Task: estimate the PET-MAD-S 1.6 (machine-learned potential) result for W<sub>3</sub>VCN (Imm2, orthorhombic) (remark: without LO-TO splitting).
Answer: maximum zone-center phonon frequency (no LO-TO splitting) 729 1/cm